PBE run on (11-20) MoVN2 surface (space group P-6m2), 8.5 Å slab finished: WF = 4.3 eV